First-principles data

GGA-PBEsol run on PtCuAl [I4mm], at 6 GPa finished: electronic DOS in a window of about ±0.2 eV centered on the Fermi energy = 0.356 states/eV per atom, average band velocity magnitude at EF = 8.243 10⁵ m/s
GGA-PBE run on TiNb2MoCo8 [P-4m2] finished: lattice constant a = 4.722 Å, cell parameter along the c axis = 6.677 Å, density = 8.933 g/cm3, average nearest-neighbor distance ⟨dNN⟩ = 2.483 Å, d_min(Nb–first shell) = 2.721 Å, longest Nb–X distance (X = first-shell neighbor) = 2.925 Å
GGA-PBEsol run on TiTaCoAl3 [Amm2], +0.75% biaxial strain in the (010) plane finished: atomic volume = 14.7 A^3/atom
GGA-PBEsol run on RuNiCuAl [P4mm] finished: computed band-gap energy = 0.00 eV
GGA-PBE run on NaLaSn2O6 [Amm2] finished: CBM effective mass = 0.18 m0
r²SCAN run on BaCd2S3 [Cmmm], at 2 GPa finished: electronic DOS in a window of about ±0.2 eV centered on the Fermi energy = 0.044 states/eV per atom
HSE run on TiMoSe4, ultrathin sheet (remark: doubtful: this k-mesh is coarse for a metal) finished: WF = 5.86 eV
AM05 run on monoclinic zirconia, -2.25% biaxial strain in the (010) plane finished: CBM effective mass = 1.20 m0
GGA-PBEsol run on La2SSe2 [P-6m2] finished: mh* (harmonic average over directions) = 0.416 m0
r²SCAN run on HgCdSeTe [P3m1] (remark: doubtful: so small a gap may close between the k-points) finished: computed band-gap energy = 0.08 eV
MACE-MPA-0 (machine-learned potential) run on MoCoSi [P-62m] finished: B0 = 262 GPa
HSE run on MgLaYO4 [I4mm], on the lattice of MgLaScO4 finished: computed Eg^dir = 4.422 eV
GGA-PBEsol run on Ni2Pt2GeSi3 [Pm] finished: electronic DOS in a window of about ±0.2 eV centered on the Fermi energy = 0.297 states/eV per atom
MACE-MPA-0 (machine-learned potential) run on PtNi3Si4 [P21], +4.5% uniaxial strain along [001] finished: total energy per atom referenced to zero strain = 5.484 meV per atom, axial stress under uniaxial loading (tensile positive) = 3.025 GPa
PBE+D3(BJ) run on ordered Cd0.25Hg0.75Br2 [P-42m], +1% biaxial strain in the (001) plane finished: computed band-gap energy = 1.47 eV
r²SCAN+D3(BJ) run on barium aluminum tantalate [Fm-3m], started as Fm-3m finished: B0 = 182 GPa